r2SCAN+rVV10 shifted to the HSE06 gap run on KLi2NpI6 (No. 146) finished: RI at 589 nm (polarization ⊥ c) = 1.93, refractive index n in the crystallographic c direction at λ = 589 nm = 1.94